Compound  Symmetry  Functional  Electron effective mass for density of states calculations [m0]  Effective density of states for electrons at T = 300 K [cm⁻³]  Spacing of the two lowest CBs [eV]  Hole effective mass m_h* [m0]  Valence-band density-of-states effective mass [m0]  VB effective density of states at 300 K [cm⁻³]
Ta4Co5As5  I-4  r²SCAN  6.0  3.7e+20  0.01  6.0  11  9.6e+20
KNaHfO3  C2/c  r²SCAN  0.49  8.7e+18  1.34  4.3  5.2  3e+20